Calculated properties

aqueous conversion of [As(C3H2O4)(OH)4]⁻ (trigonal bipyramidal, singlet, ligand bound by 1 carboxyl O) to [As(C3H3O4)(OH)5]⁻ (octahedral, singlet, ligand bound by 1 carboxyl O, protonated at carboxyl O), balanced by liquid water; ligand, in any protonation state: malonate by LC-ωPBE-D3(BJ)/SMD//B3LYP-D4 with no outer waters (remark: not checked against measurements) -> standard Gibbs energy change (ΔG°, 25 °C) 19.5 kJ mol⁻¹
aqueous conversion of [Y(HPO4)(H2O)8]⁺ (capped square antiprismatic, singlet, ligand bound by 1 phosphoryl O, protonated at phosphoryl O) to [Y(HPO4)(H2O)7]⁺ (square antiprismatic, singlet, ligand bound by 1 phosphoryl O, protonated at phosphoryl O), balanced by liquid water; ligand, in any protonation state: phosphate by LC-ωPBE-D3(BJ)/SMD//B3LYP-D4 with no outer waters (remark: not checked against measurements) -> standard Gibbs energy change (ΔG°, 25 °C) -14.4 kJ mol⁻¹
the aqueous conversion of [Al(OH)2(H2O)3]⁺ (trigonal bipyramidal, singlet) to [Al(OH)2(H2O)4]⁺ (octahedral, singlet), balanced by liquid water by ωB97M-V/SMD//B3LYP-D4 with no outer waters (remark: not checked against measurements) -> standard Gibbs energy change (ΔG°, 25 °C) 3.0 kJ mol⁻¹
aqueous conversion of [TiCl(OH)4]⁻ (trigonal bipyramidal, singlet) to [TiOCl(OH)2(H2O)2]⁻ (octahedral, singlet), balanced by liquid water by ωB97M-V/SMD//B3LYP-D4 with no outer waters (remark: not checked against measurements) -> standard Gibbs energy change (ΔG°, 25 °C) 20.4 kJ mol⁻¹
aqueous conversion of [Zr(NH3)(OH)2(H2O)5]²⁺ (dodecahedral, singlet) to [Zr(NH3)(OH)2(H2O)3]²⁺ (octahedral, singlet), balanced by liquid water by ωB97M-V/SMD//B3LYP-D4 with 12 explicit outer waters and a learned potential's vibrations (remark: not checked against measurements; unsure by about 10 kJ/mol) -> standard Gibbs energy change (ΔG°, 25 °C) 1.0 kJ mol⁻¹
aqueous conversion of [MoO2(C6H6O7)(OH)]⁻ (distorted octahedral, singlet, ligand bound by 1 alcohol O and 2 carboxyl O, protonated at carboxyl O ×2) to [MoO2(C6H6O7)(OH)(H2O)]⁻ (octahedral, singlet, ligand bound by 1 alcohol O and 1 carboxyl O, protonated at carboxyl O ×2), balanced by liquid water; ligand, in any protonation state: citrate by PBE0-D3(BJ)/SMD//B3LYP-D4 with no outer waters (remark: not checked against measurements) -> standard Gibbs energy change (ΔG°, 25 °C) 10.9 kJ mol⁻¹
the aqueous conversion of [In(C3H4N2)(OH)(H2O)4]²⁺ (octahedral, singlet, ligand bound by 1 ring N, protonated at ring N) to [In(C3H4N2)(OH)(H2O)5]²⁺ (pentagonal bipyramidal, singlet, ligand bound by 1 ring N, protonated at ring N), balanced by liquid water; ligand, in any protonation state: imidazole by r²SCAN-D4/SMD//B3LYP-D4 with no outer waters (remark: not checked against measurements) -> standard Gibbs energy change (ΔG°, 25 °C) 13.0 kJ mol⁻¹
aqueous conversion of [Zr(C2H3O2)(OH)4(H2O)]⁻ (distorted octahedral, singlet, ligand bound by 1 carboxyl O) to [Zr(C2H3O2)(OH)4]⁻ (octahedral, singlet, ligand bound by 2 carboxyl O), balanced by liquid water; ligand, in any protonation state: acetate by PBE0-D3(BJ)/SMD//B3LYP-D4 with no outer waters (remark: not checked against measurements) -> standard Gibbs energy change (ΔG°, 25 °C) 2.8 kJ mol⁻¹
aqueous conversion of [Ti(C6H4O2)2(H2O)2] (distorted octahedral, singlet, ligand bound by 4 phenolic O) to [Ti(C6H4O2)(C6H5O2)(OH)(H2O)] (octahedral, singlet, ligand bound by 3 phenolic O and 1 phenolic OH, protonated at coordinated phenolic O), balanced by liquid water; ligand, in any protonation state: catecholate by r²SCAN-D4/SMD//B3LYP-D4 with no outer waters (remark: not checked against measurements) -> standard Gibbs energy change (ΔG°, 25 °C) 3.5 kJ mol⁻¹
aqueous conversion of [CrF(H2O)5]⁺ (octahedral, quintet) to [CrF(H2O)3]⁺ (square planar, quintet), balanced by liquid water by ωB97M-V/SMD//B3LYP-D4 with no outer waters (remark: not checked against measurements) -> standard Gibbs energy change (ΔG°, 25 °C) 2.8 kJ mol⁻¹
aqueous conversion of [Bi(HO2)(OH)(H2O)3]⁺ (square pyramidal, singlet, ligand bound by 1 O, protonated at O) to [Bi(HO2)(OH)(H2O)4]⁺ (octahedral, singlet, ligand bound by 1 O, protonated at O), balanced by liquid water; ligand, in any protonation state: peroxide by ωB97M-V/SMD//B3LYP-D4 with 12 explicit outer waters and a learned potential's vibrations (remark: not checked against measurements; unsure by about 10 kJ/mol) -> standard Gibbs energy change (ΔG°, 25 °C) 8.0 kJ mol⁻¹
aqueous conversion of [Co(C2HO4)(H2O)5]⁺ (octahedral, quartet, ligand bound by 1 carboxyl O, protonated at carboxyl O) to [Co(C2HO4)(H2O)4]⁺ (octahedral, quartet, ligand bound by 2 carboxyl O, protonated at carboxyl O), balanced by liquid water; ligand, in any protonation state: oxalate by ωB97M-V/SMD//B3LYP-D4 with no outer waters (remark: not checked against measurements) -> standard Gibbs energy change (ΔG°, 25 °C) -12.8 kJ mol⁻¹